- MgSe2 (No. 58): SCAN+rVV10 V/N 22.8 A^3/atom
- Sc6Co2Ru3 (No. 71): DFT (PBEsol) bulk elastic modulus 124 GPa
- Sn2S (P63/mmc): r²SCAN-L density of electronic states g(E) within roughly 0.2 eV on either side of the Fermi level 0.394 states/eV per atom
- Ga5Au2SnSb (No. 44): PET-OMat-S (machine-learned potential) E_form -0.09 eV atom⁻¹
- Nb11Mo (No. 71): DFT (r2SCAN) ρ 8.698 g/cc, mean nearest-neighbour distance 2.823 Å, unit-cell parameter a 4.633 Å, unit-cell edge length b 6.584 Å, c-axis lattice parameter 13.99 Å, mean radius of the first coordination shell around the niobium site 2.944 Å
- InGa3Al2N6 (No. 21), (001) plane strained biaxially by -3%, remaining dimensions unchanged: PET-OMAD-S (machine-learned potential) strain energy Es 27.33 meV atom⁻¹, average of the two in-plane principal stresses (tension taken as positive) -13.32 GPa
- PuTe (No. 221): hybrid DFT (HSE06) net magnetic moment μ 3.00 Bohr magnetons per atom
- HfSnO4 (No. 115), P = 12 GPa: DFT (PBEsol) V/N 10.6 A^3/atom
- TaMoCo5Ni (No. 123): DFT-LDA net magnetic moment μ 0.00 Bohr magnetons per atom
- In4AlN4Sb (Imm2): DFT (PBEsol) V/N 17.4 A^3/atom
- InB4P3Sb2 (No. 160), in the InB4P3As2 lattice: r²SCAN+rVV10 R at 589 nm 38.10 %, real refractive index (589 nm) 2.723, absorption index k at 589 nm 1.933, real refractive index (193 nm) 2.593, absorption index k at 193 nm 2.997
- Ta2O5 (Pbam), +2% uniaxial strain along [100], other dimensions held: DFT (r2SCAN) mean nearest-neighbour distance 1.863 Å, d_min(O–first shell) 1.820 Å, longest O–neighbour distance in the first coordination sphere 2.057 Å